Simulation summary

Zr6C3O2 (C2/m) / r2SCAN meta-GGA / ω_p 3.43 eV / Fermi velocity v_F (rms) 4.83 ×10⁵ m/s / resistivity–mean free path product (ρλ) 21.3 ×10⁻¹⁶ Ω m² / lowest plasma frequency ω_p 2.82 eV / highest plasma frequency ω_p in any direction 3.87 eV / figure of merit ρλ along the optimal transport axis 17.2 ×10⁻¹⁶ Ω m²
La3SbS2 (Immm) / r2SCAN+rVV10 / ω_p 4.30 eV / Fermi velocity v_F (rms) 6.55 ×10⁵ m/s / resistivity–mean free path product (ρλ) 17.8 ×10⁻¹⁶ Ω m² / lowest plasma frequency ω_p 3.98 eV / highest plasma frequency ω_p in any direction 4.47 eV / figure of merit ρλ along the optimal transport axis 16.6 ×10⁻¹⁶ Ω m²
MgNi2Sn (P63/mmc) / r2SCAN meta-GGA / ω_p 5.18 eV / Fermi velocity v_F (rms) 5.74 ×10⁵ m/s / resistivity–mean free path product (ρλ) 10.7 ×10⁻¹⁶ Ω m² / lowest plasma frequency ω_p 5.11 eV / highest plasma frequency ω_p in any direction 5.31 eV / figure of merit ρλ along the optimal transport axis 9.80 ×10⁻¹⁶ Ω m²
Ag2Te2S (C2/m) / r2SCAN+rVV10 / ω_p 3.20 eV / Fermi velocity v_F (rms) 5.28 ×10⁵ m/s / resistivity–mean free path product (ρλ) 26.5 ×10⁻¹⁶ Ω m² / lowest plasma frequency ω_p 2.60 eV / highest plasma frequency ω_p in any direction 3.82 eV / figure of merit ρλ along the optimal transport axis 20.5 ×10⁻¹⁶ Ω m²
Ag6InGa5 (C2/m) / r2SCAN meta-GGA / ω_p 7.91 eV / Fermi velocity v_F (rms) 11.8 ×10⁵ m/s / resistivity–mean free path product (ρλ) 9.74 ×10⁻¹⁶ Ω m² / lowest plasma frequency ω_p 7.00 eV / highest plasma frequency ω_p in any direction 8.45 eV / figure of merit ρλ along the optimal transport axis 8.64 ×10⁻¹⁶ Ω m²
Ba3InN (C2/m) / r2SCAN+rVV10 / ω_p 1.49 eV / Fermi velocity v_F (rms) 2.68 ×10⁵ m/s / resistivity–mean free path product (ρλ) 63.4 ×10⁻¹⁶ Ω m² / lowest plasma frequency ω_p 0.75 eV / highest plasma frequency ω_p in any direction 2.17 eV / figure of merit ρλ along the optimal transport axis 31.6 ×10⁻¹⁶ Ω m²
LiBa2AlSi2 (Ibam) / r2SCAN meta-GGA / ω_p 0.99 eV / Fermi velocity v_F (rms) 3.60 ×10⁵ m/s / resistivity–mean free path product (ρλ) 193 ×10⁻¹⁶ Ω m² / lowest plasma frequency ω_p 0.57 eV / highest plasma frequency ω_p in any direction 1.18 eV / figure of merit ρλ along the optimal transport axis 148 ×10⁻¹⁶ Ω m²
Ca3OsN3 (P63/m) / r2SCAN meta-GGA / ω_p 0.89 eV / Fermi velocity v_F (rms) 1.59 ×10⁵ m/s / resistivity–mean free path product (ρλ) 122 ×10⁻¹⁶ Ω m² / lowest plasma frequency ω_p 0.66 eV / highest plasma frequency ω_p in any direction 0.98 eV / figure of merit ρλ along the optimal transport axis 112 ×10⁻¹⁶ Ω m²
SrIn4 (I4/mmm) / r2SCAN meta-GGA / ω_p 3.93 eV / Fermi velocity v_F (rms) 9.13 ×10⁵ m/s / resistivity–mean free path product (ρλ) 31.2 ×10⁻¹⁶ Ω m² / lowest plasma frequency ω_p 2.59 eV / highest plasma frequency ω_p in any direction 4.45 eV / figure of merit ρλ along the optimal transport axis 25.0 ×10⁻¹⁶ Ω m²
Y2RuRhZn (Imm2) / r2SCAN meta-GGA / ω_p 3.72 eV / Fermi velocity v_F (rms) 4.56 ×10⁵ m/s / resistivity–mean free path product (ρλ) 17.8 ×10⁻¹⁶ Ω m² / lowest plasma frequency ω_p 3.62 eV / highest plasma frequency ω_p in any direction 3.77 eV / figure of merit ρλ along the optimal transport axis 16.5 ×10⁻¹⁶ Ω m²
Ba5Rh2Ag (I4/mcm) / r2SCAN meta-GGA / ω_p 2.04 eV / Fermi velocity v_F (rms) 2.55 ×10⁵ m/s / resistivity–mean free path product (ρλ) 33.8 ×10⁻¹⁶ Ω m² / lowest plasma frequency ω_p 1.86 eV / highest plasma frequency ω_p in any direction 2.35 eV / figure of merit ρλ along the optimal transport axis 27.8 ×10⁻¹⁶ Ω m²
CuAg3Au4 (I4/mmm) / r2SCAN meta-GGA / ω_p 8.34 eV / Fermi velocity v_F (rms) 12.9 ×10⁵ m/s / resistivity–mean free path product (ρλ) 9.46 ×10⁻¹⁶ Ω m² / lowest plasma frequency ω_p 8.06 eV / highest plasma frequency ω_p in any direction 8.47 eV / figure of merit ρλ along the optimal transport axis 9.03 ×10⁻¹⁶ Ω m²
Sr4BiAsN (Cmcm) / r2SCAN+rVV10 / ω_p 2.13 eV / Fermi velocity v_F (rms) 3.19 ×10⁵ m/s / resistivity–mean free path product (ρλ) 36.9 ×10⁻¹⁶ Ω m² / lowest plasma frequency ω_p 1.49 eV / highest plasma frequency ω_p in any direction 2.40 eV / figure of merit ρλ along the optimal transport axis 29.4 ×10⁻¹⁶ Ω m²
Ca2Cu3In5 (Cmc21) / r2SCAN meta-GGA / ω_p 3.92 eV / Fermi velocity v_F (rms) 5.76 ×10⁵ m/s / resistivity–mean free path product (ρλ) 19.9 ×10⁻¹⁶ Ω m² / lowest plasma frequency ω_p 2.58 eV / highest plasma frequency ω_p in any direction 4.88 eV / figure of merit ρλ along the optimal transport axis 13.8 ×10⁻¹⁶ Ω m²
AuCd-type MoPt / r2SCAN meta-GGA / ω_p 5.07 eV / Fermi velocity v_F (rms) 4.60 ×10⁵ m/s / resistivity–mean free path product (ρλ) 10.0 ×10⁻¹⁶ Ω m² / lowest plasma frequency ω_p 3.53 eV / highest plasma frequency ω_p in any direction 6.21 eV / figure of merit ρλ along the optimal transport axis 7.41 ×10⁻¹⁶ Ω m²
La2AuAl (P4/mmm) / r2SCAN meta-GGA / ω_p 4.10 eV / Fermi velocity v_F (rms) 4.77 ×10⁵ m/s / resistivity–mean free path product (ρλ) 15.6 ×10⁻¹⁶ Ω m² / lowest plasma frequency ω_p 4.06 eV / highest plasma frequency ω_p in any direction 4.12 eV / figure of merit ρλ along the optimal transport axis 15.0 ×10⁻¹⁶ Ω m²
La11Co4Ga9 (Cmmm) / r2SCAN meta-GGA / ω_p 2.32 eV / Fermi velocity v_F (rms) 2.73 ×10⁵ m/s / resistivity–mean free path product (ρλ) 27.3 ×10⁻¹⁶ Ω m² / lowest plasma frequency ω_p 1.51 eV / highest plasma frequency ω_p in any direction 3.22 eV / figure of merit ρλ along the optimal transport axis 15.5 ×10⁻¹⁶ Ω m²
LaMg2PtGa (I4mm) / r2SCAN meta-GGA / ω_p 5.00 eV / Fermi velocity v_F (rms) 5.91 ×10⁵ m/s / resistivity–mean free path product (ρλ) 12.0 ×10⁻¹⁶ Ω m² / lowest plasma frequency ω_p 4.46 eV / highest plasma frequency ω_p in any direction 5.25 eV / figure of merit ρλ along the optimal transport axis 10.5 ×10⁻¹⁶ Ω m²
Pd3B (P6322) / r2SCAN meta-GGA / ω_p 5.26 eV / Fermi velocity v_F (rms) 6.47 ×10⁵ m/s / resistivity–mean free path product (ρλ) 11.9 ×10⁻¹⁶ Ω m² / lowest plasma frequency ω_p 5.03 eV / highest plasma frequency ω_p in any direction 5.70 eV / figure of merit ρλ along the optimal transport axis 10.2 ×10⁻¹⁶ Ω m²
YPd3Au4 (Immm) / r2SCAN meta-GGA / ω_p 4.21 eV / Fermi velocity v_F (rms) 5.83 ×10⁵ m/s / resistivity–mean free path product (ρλ) 17.4 ×10⁻¹⁶ Ω m² / lowest plasma frequency ω_p 3.41 eV / highest plasma frequency ω_p in any direction 4.81 eV / figure of merit ρλ along the optimal transport axis 13.9 ×10⁻¹⁶ Ω m²
PrRh4B4 (P42/nmc) / r2SCAN meta-GGA / ω_p 3.53 eV / Fermi velocity v_F (rms) 3.28 ×10⁵ m/s / resistivity–mean free path product (ρλ) 14.6 ×10⁻¹⁶ Ω m² / lowest plasma frequency ω_p 2.62 eV / highest plasma frequency ω_p in any direction 3.90 eV / figure of merit ρλ along the optimal transport axis 12.2 ×10⁻¹⁶ Ω m²
Sc4ZrCu (P4/mmm) / r2SCAN meta-GGA / ω_p 2.90 eV / Fermi velocity v_F (rms) 2.38 ×10⁵ m/s / resistivity–mean free path product (ρλ) 15.9 ×10⁻¹⁶ Ω m² / lowest plasma frequency ω_p 1.99 eV / highest plasma frequency ω_p in any direction 3.27 eV / figure of merit ρλ along the optimal transport axis 13.3 ×10⁻¹⁶ Ω m²
Ni2RuZnC (P4/mmm) / r2SCAN meta-GGA / ω_p 1.84 eV / Fermi velocity v_F (rms) 3.20 ×10⁵ m/s / resistivity–mean free path product (ρλ) 52.9 ×10⁻¹⁶ Ω m² / lowest plasma frequency ω_p 1.74 eV / highest plasma frequency ω_p in any direction 2.03 eV / figure of merit ρλ along the optimal transport axis 44.3 ×10⁻¹⁶ Ω m²
Sr2Au17 (R-3m) / r2SCAN meta-GGA / ω_p 4.06 eV / Fermi velocity v_F (rms) 7.54 ×10⁵ m/s / resistivity–mean free path product (ρλ) 24.1 ×10⁻¹⁶ Ω m² / lowest plasma frequency ω_p 3.44 eV / highest plasma frequency ω_p in any direction 5.08 eV / figure of merit ρλ along the optimal transport axis 17.2 ×10⁻¹⁶ Ω m²